DFT results

NiAg2Mn2O6 (R3) / PET-OMat-S+D3(BJ) (machine-learned potential) / cell volume per atom: 11.6 Å^3/atom
SrAuSe2 (#12) / r2SCAN / harmonic mean of the directional hole effective masses: 0.679 m_0